DFT results

Q: What does ωB97X-D3(BJ) give for an intermediate species formed as PtF6 and CH3OH undergo gas-phase protonolysis to Pt(CH3O)F5 and HF (triplet, whose only reacting bonds are the old Pt-F and the new H-F)?
A: The interatomic distance R(Pt-F) for the bond cleaved during the reaction is 2.14 angstrom, the Pt-F MBO (bond broken on reaction) is 0.30, the interatomic distance R(H-O) for the bond cleaved during the reaction is 6.44 angstrom, the H-O MBO (bond broken on reaction) is 0.00, the Pt–O distance (bond formed in the reaction) is 5.31 angstrom and the platinum-oxygen bond order from Mayer analysis for the bond that the reaction forms is 0.00.